Calculated properties

r²SCAN+rVV10 run on 4-layer stack of BN in Ab Ca Ac Cb stacking, site order: bottom to top, uppercase = anion (remark: not checked against measurements) finished: valence band maximum relative to the vacuum above (at 0.93 of the way from Γ to K) = -5.990 eV, share of the valence band maximum on layer 1 from the bottom = 5 %, share of the valence band maximum on layer 2 from the bottom = 45 %, share of the valence band maximum on layer 3 from the bottom = 45 %, share of the valence band maximum on layer 4 from the bottom = 5 %, conduction band minimum relative to the vacuum above (at M) = -1.052 eV
rev-vdW-DF2//r²SCAN+rVV10 run on bare Cu(111), trichloro(cyclopentadienyl)hafnium adsorbed on a full inhibitor layer of butanethiol (bound by BuSH → C4H9S* + ½ H2; 6.1 per nm²), less one molecule per cell,, 1.48 nm² cell (remark: not checked against measurements) finished: molecular adsorption energy (negative if bound) = -0.50 eV